DFT results

* 4H-SiC, V_C-N_C pair, hk configuration on C sites, total magnetic moment 1 μ_B for q = +2 and 0 μ_B for q = +1: DFT (r2SCAN) (remark: a lower electronic state was found; the pair isn't bound at some charges; the carrier changes its orbital on the way; such barriers missed their lab check, and real ones can be far lower) Eb,p (classical, CC diagram, q = +1 before capture) 0.04 eV, ΔEb for h⁺ capture (Marcus), initial charge state +1 0.03 eV
* monoclinic Ga2O3, V_O-Be_Ga pair, mean bond lengths 2.00 Å to the 6 O neighbours of the Ga site and 1.87 Å to the 3 Ga neighbours of the O site, net magnetization 1 μB at charge 0 and 0 μB at charge -1, metastable configuration of charge 0: DFT (r2SCAN) (remark: one charge is never the lowest (negative U); such barriers missed their lab check, and real ones can be far lower) classical e⁻ capture barrier (CCD curve crossing, q_initial = 0) 0.01 eV, non-radiative electron-capture barrier by Marcus theory, starting from charge state 0 0.02 eV